DFT results

formula; symmetry; system; theory; remark; mass-weighted atomic displacement between the relaxed -1 and -2 charge states [amu^½ Å]; maximum atomic displacement between charge states -1 and -2 [Å]
β-trisilicon tetranitride; P6_3/m, #176; Ir substituting for Si (IrSi), M_tot = 2 μ_B at q = -1, M_tot = 1 μ_B at q = -2; HSE06; the spin is unsure; 3.53; 0.31